Calculated properties

PbTaS2 in P63/mmc, (11-20) surface, 6.8-Å-thick slab by GGA-PBE -> specific surface energy 0.96 J/m^2
anatase-type ZrO2 in I41/amd, (110) surface, 4.2-Å-thick slab by rigid-ion Morse (force field) -> specific surface energy 2.71 J/m^2; vs lab value: ZrO2 (monoclinic, P21/c): mean surface energy 1.9 J/m² (surface enthalpy, derived from calorimetric data)